compound	symmetry	system	method	remark	⁹¹Zr anisotropic hyperfine coupling constant b (A∥ = a + 2b) [MHz]
monoclinic zirconia	P21/c	complex formed by Ge incorporated on the Zr sublattice and Sr incorporated on the Zr sublattice, charge -1, spin 1/2, about C1 symmetry, nucleus: Zr with 7 O at 2.00 to 2.36 Å, 2.15 Å from the atom with the most spin	HSE06	this charge is never the stable one; the isotropic part lacks core polarization	-0.65